Computed values

formula, symmetry, case, functional, remark, result
low-density amorphous structure of InGaZnO₄ at 4.75 grams per cubic centimetre, -, "O atom (bonded to 1 In, 1 Ga and 1 Zn; to 1 In, 2 Ga and 1 Zn without the defect; 2.42 Å from the defect) at an O vacancy (charge +2; the missing O was bonded to 2 In and 1 Zn; nearest metals Zn at 2.4 Å, Zn at 2.8 Å, In at 2.9 Å, Ga at 3.9 Å and Zn at 4.0 Å)", DFT-r2SCAN, "not checked against measurements; a learned potential made the glass; includes a lasting rearrangement of the glass; without the cell's charged background, about 0.2 eV higher per unit of positive charge; with the core hole its sign may differ", initial-state O 1s binding-energy shift (relative to its element's mean in the defect-free film) 0.25 eV; initial-state O 1s binding-energy shift (relative to the same atom without the defect) -0.40 eV
cubic GaAs, F4̄3m, "B substituting for Ga at the (111) coherent twin boundary, a rotation twin, charge 0", HSE06 on r2SCAN geometries (VASP), not checked against measurements, "segregation energy (on the site nearest the fault plane, negative if bound) 0.043 eV; segregation energy (on the lowest site near the fault, negative if bound) -0.011 eV"